Computed values

## isolated slab with 8 metal-atom layers built from bulk ferroelectric Pca21 Hf0.5Zr0.5O2 in the (101) orientation, polar axis: c, ordering: alternate Hf and Zr planes, cell area: 37 Å², adsorbed per face: 3 H2O/cell, positive-to-negative face transfer: 1 H⁺/cell
r2SCAN+rVV10 results
remark: not checked against measurements
surface stress f_xx (x along the 5.04 Å cell edge, tensile > 0): 0.74 N/m
surface stress f_⊥ (perpendicular to the 5.04 Å cell edge, positive for tension): 1.13 N/m
magnitude of the surface stress f_xy (x along the 5.04 Å cell edge): 0.71 N/m